* ligand redistribution Ti(CH<sub>3</sub>)Cl<sub>3</sub>(g) + Zn(C<sub>2</sub>H<sub>5</sub>)<sub>2</sub>(g) → Ti(C<sub>2</sub>H<sub>5</sub>)(CH<sub>3</sub>)Cl<sub>2</sub>(g) + Zn(C<sub>2</sub>H<sub>5</sub>)Cl(g): transition-state theory with Eckart tunneling on ωB97M-V//ωB97X-D3(BJ) (remark: not checked against measurements; part of the path wasn't followed, so the barrier may be higher; overstated, as the saddle lies below the reactants) log10 of the rate constant in cm³ molecule⁻¹ s⁻¹ (100 °C, high-pressure limit) -16.9, log10 of the rate constant in cm³ molecule⁻¹ s⁻¹ (200 °C, high-pressure limit) -16.8, log10 of the rate constant in cm³ molecule⁻¹ s⁻¹ (300 °C, high-pressure limit) -16.6, log10 of the rate constant in cm³ molecule⁻¹ s⁻¹ (400 °C, high-pressure limit) -16.5